Simulation summary

* triclinic CoCdMgAs2O8 [#1]: PBEsol volume per atom 13 Å^3/atom
* NaCl-type manganese mononitride, Ru substitutional on Mn (Ru_Mn), substitution level 1/16: SevenNet-l3i5 (machine-learned potential) (remark: not the ground state) substitutional energy 1.9 eV
* trigonal Sn8InCuAu6 [#164], Al substitutional on Sn (Al_Sn) (site 2 of 4), substitution level 1/24: BEEF-vdW (remark: doubtful) mean density of states in a window of roughly ±0.4 eV centred on E_F 0.396 states/eV per atom
* tetragonal LiKS(100) [#129], t_film = 12.8 Å: r²SCAN+rVV10 CBM depth below vacuum 1.3 eV
* wurtzite-derived Zn2PN3, As substitutional on N (As_N) (next to 1 P), substitution level 1/18: r²SCAN+D3(BJ) substitutional energy 3.5 eV
* La2NiS [Cmcm]: rev-vdW-DF2 mean density of states in a window of roughly ±0.4 eV centred on E_F 0.733 states/eV per atom
* tetragonal AgAu2Pd9 [#123]: r²SCAN+SOC mean density of states in a window of roughly ±0.4 eV centred on E_F 1.148 states/eV per atom
* monoclinic WMoHf2O10 [#6]: LDA ΔH_f -2.9 eV/atom
* HfTaSnSe6 [Cm], sheet, 2 layers: r²SCAN+D3(BJ) (remark: doubtful) electron work function 5.4 eV
* triclinic Sn2K3RbI12 [#1]: PBEsol ΔH_f -1.1 eV/atom
* ZrCo3B2 [R-3m], Nb substituting for Zr (site 1 of 2), 1 in 6: r2SCAN mean density of states in a window of roughly ±0.4 eV centred on E_F 0.525 states/eV per atom
* trigonal Ga2In2SSe3 [#156], neutral Se vacancy (V_Se) (site 5 of 6), 48-atom simulation cell, with respect to the elemental phases: rVV10 E_form 2.7 eV